First-principles data

Within HSE06 on r2SCAN geometries, an In atom (bonded to 6 O; 3.94 Å from the defect) at an O vacancy holding two H (charge +2; as one H on metal and a hydroxyl; the missing O was bonded to 3 In and 1 Zn; nearest metals Zn at 1.9 Å, In at 2.1 Å, In at 2.2 Å, In at 2.4 Å and In at 3.6 Å) in amorphous multicomponent oxide with In, Ga and Zn cations in a mole ratio of 4:1:1 (remark: such values missed their lab check, which had only other elements; a learned potential made the glass) is found to have a QCC C_Q for In-115 of 155 MHz.
An In atom (bonded to 6 O; 3.18 Å from the defect) at interstitial H (charge +1; as a hydroxyl; nearest metals Zn at 2.4 Å, In at 2.6 Å, Ga at 2.6 Å, In at 2.8 Å and In at 2.9 Å) in amorphous InGaZnO4 generated with a cooling rate of 270 K/ps was studied in DFT (r2SCAN) (remark: such values missed their lab check, which had only other elements; a learned potential made the glass), where its QCC C_Q for In-115 equals 266 MHz and its electric field gradient asymmetry parameter equals 0.51.
An In atom (bonded to 5 O; 3.24 Å from the defect) at an O vacancy holding one H (charge +1; as H on metal; the missing O was bonded to 4 In; nearest metals In at 2.2 Å, In at 2.2 Å, In at 2.4 Å, In at 2.6 Å and In at 3.6 Å) in a-In2O3 was studied in DFT (r2SCAN) (remark: such values missed their lab check, which had only other elements; a learned potential made the glass; includes a lasting rearrangement of the glass), where its QCC C_Q for In-115 equals 203 MHz and its electric field gradient asymmetry parameter equals 0.56.
Within r2SCAN with semicore states, an In atom (bonded to 6 O at 2.10 to 2.27 Å) in amorphous multicomponent oxide with In, Ga and Zn cations in a mole ratio of 10:1:1 (defect-free, quenched sample 4) (remark: such values missed their lab check, which had only other elements; a learned potential made the glass) is found to have a QCC C_Q for In-115 of 151 MHz.
An In atom (bonded to 6 O; 3.06 Å from the defect) at interstitial H (charge -1; as H on metal; nearest metals In at 1.7 Å, In at 2.1 Å, Zn at 2.9 Å, Ga at 3.0 Å and In at 3.1 Å) in amorphous multicomponent oxide with In, Ga and Zn cations in a mole ratio of 4:2:3 was studied in HSE06 on r2SCAN geometries (remark: such values missed their lab check, which had only other elements; a learned potential made the glass; usually not the lowest form at this charge), where its QCC C_Q for In-115 equals 77 MHz.
Within LAK on r2SCAN geometries, an In atom (bonded to 5 O; 2.87 Å from the defect) at interstitial H (charge -1; as H on metal; nearest metals Zn at 1.6 Å, Zn at 1.8 Å, In at 2.9 Å, Zn at 3.0 Å and In at 3.3 Å) in amorphous In-Ga-Zn oxide (In:Ga:Zn = 1:1:4) (remark: such values missed their lab check, which had only other elements; a learned potential made the glass; usually not the lowest form at this charge) is found to have a QCC C_Q for In-115 of 269 MHz.
Within HSE06 on r2SCAN geometries, an In atom (bonded to 5 O; 3.54 Å from the defect) at an O vacancy (charge 0; the missing O was bonded to 2 In and 1 Zn; nearest metals In at 1.3 Å, In at 2.2 Å, Zn at 2.8 Å, Ga at 3.2 Å and In at 3.5 Å) in amorphous multicomponent oxide with In, Ga and Zn cations in a mole ratio of 3:1:1 (remark: such values missed their lab check, which had only other elements; a learned potential made the glass; includes a lasting rearrangement of the glass) is found to have a QCC C_Q for In-115 of 265 MHz.
Within HSE06 on r2SCAN geometries, an In atom (bonded to 6 O; 2.67 Å from the defect) at interstitial H (charge -1; as a hydroxyl; nearest metals Ga at 2.3 Å, In at 2.6 Å, In at 2.7 Å, Ga at 2.7 Å and In at 2.9 Å) in amorphous multicomponent oxide with In, Ga and Zn cations in a mole ratio of 2:2:1 (remark: such values missed their lab check, which had only other elements; a learned potential made the glass; the structure isn't a minimum in HSE06; metals trap two of the electrons, and in HSE06 such forms are almost never as stable as charge +1) is found to have a QCC C_Q for In-115 of 287 MHz.
An In atom (bonded to 5 O; 2.93 Å from the defect) at interstitial H (charge +1; as a hydroxyl; nearest metals Zn at 2.4 Å, Zn at 2.4 Å, In at 2.5 Å, Zn at 2.8 Å and In at 2.9 Å) in amorphous multicomponent oxide with In, Ga and Zn cations in a mole ratio of 5:1:6 was studied in LAK on r2SCAN geometries (remark: such values missed their lab check, which had only other elements; a learned potential made the glass), where its QCC C_Q for In-115 equals 229 MHz.
An In atom (bonded to 5 O at 2.04 to 2.33 Å) in amorphous multicomponent oxide with In, Ga and Zn cations in a mole ratio of 2:1:1 (defect-free, quenched sample 4) was studied in HSE06 on r2SCAN geometries (remark: such values missed their lab check, which had only other elements; a learned potential made the glass), where its QCC C_Q for In-115 equals 211 MHz.
An In atom (bonded to 5 O; to 6 O without the defect; 2.51 Å from the defect) (the higher in coupling of 2 such) at an O vacancy (charge +2; the missing O was bonded to 3 In and 2 Zn; nearest metals In at 2.5 Å, In at 2.5 Å, Zn at 2.5 Å, In at 2.6 Å and Zn at 2.7 Å) in amorphous ternary oxide containing indium and zinc in a mole ratio of 1 to 5 was studied in HSE06 on r2SCAN geometries (remark: such values missed their lab check, which had only other elements; a learned potential made the glass), where its QCC C_Q for In-115 equals 192 MHz.
Within HSE06 on r2SCAN geometries, an In atom (bonded to 6 O at 2.02 to 2.44 Å) in amorphous ternary oxide containing indium and gallium in a mole ratio of 1 to 1 (defect-free, quenched sample 2) (remark: such values missed their lab check, which had only other elements; a learned potential made the glass) is found to have a QCC C_Q for In-115 of -249 MHz.
Within HSE06 on r2SCAN geometries, an In atom (bonded to 6 O at 2.09 to 2.47 Å) in amorphous multicomponent oxide with In, Ga and Zn cations in a mole ratio of 1:2:1 (defect-free, quenched sample 3) (remark: such values missed their lab check, which had only other elements; a learned potential made the glass; the sign means little, as η is near 1) is found to have a QCC C_Q for In-115 of -127 MHz.
An In atom (bonded to 6 O at 2.03 to 2.56 Å) in amorphous ternary oxide containing indium and gallium in a mole ratio of 3 to 1 (defect-free, quenched sample 2) was studied in r2SCAN with semicore states (remark: such values missed their lab check, which had only other elements; a learned potential made the glass), where its QCC C_Q for In-115 equals -205 MHz.
An In atom (with a share of the trapped electrons; neighbours O at 2.06, 2.15 and 2.16 Å; nearest metal In at 2.87 Å; 1.28 Å from the defect) at an O vacancy holding one H (charge -1; as H on metal; the missing O was bonded to 2 In and 2 Zn; nearest metals In at 1.3 Å, In at 1.7 Å, In at 2.8 Å, Zn at 3.8 Å and Ga at 3.8 Å) in amorphous multicomponent oxide with In, Ga and Zn cations in a mole ratio of 3:1:2 was studied in HSE06 on r2SCAN geometries (remark: such values missed their lab check, which had only other elements; a learned potential made the glass; metals trap two of the electrons, and in HSE06 such forms are almost never as stable as charge +1), where its QCC C_Q for In-115 equals 398 MHz and its electric field gradient asymmetry parameter equals 0.53.
Within HSE06 on r2SCAN geometries, an In atom (bonded to 5 O at 2.05 to 2.60 Å) in amorphous ternary oxide containing indium and gallium in a mole ratio of 2 to 1 (defect-free, quenched sample 2) (remark: such values missed their lab check, which had only other elements; a learned potential made the glass) is found to have a QCC C_Q for In-115 of 193 MHz.
Within LAK on r2SCAN geometries, an In atom (bonded to 5 O; 3.50 Å from the defect) at an O vacancy (charge +2; the missing O was bonded to 2 In and 1 Zn; nearest metals Zn at 2.0 Å, In at 2.4 Å, In at 2.5 Å, In at 3.4 Å and In at 3.5 Å) in amorphous multicomponent oxide with In, Ga and Zn cations in a mole ratio of 5:1:3 (remark: such values missed their lab check, which had only other elements; a learned potential made the glass) is found to have a QCC C_Q for In-115 of -297 MHz.